{"compound": "SiHCH3(a) → SiCH3(a) + H(a) on the Ru(0001) facet", "method": "optB88-vdW//rev-vdW-DF2", "remark": "not checked against measurements; a bond is so stretched that an adsorbate may be little more than its pieces", "reaction energy for separately adsorbed reactants and products [eV]": -0.12}